DFT results

Within r²SCAN, a vacant Ga site with added H near the interface between amorphous Al2O3 and the amorphous InGa3Zn2O8 beneath it (2.2 Å into the amorphous InGa3Zn2O8 from interface 1) (remark: one site in one model; the defect moves or rebonds away from this site; not checked against measurements) is found to have an E_bind (> 0 if bound) relative to interstitial H 5.5 Å into amorphous InGa3Zn2O8, EF at mid-gap (a-InGa3Zn2O8) of 0.63 eV and a binding energy versus interstitial H 5.5 Å into amorphous InGa3Zn2O8, positive if bound, n-type limit with EF at the a-InGa3Zn2O8 CBM of 0.63 eV.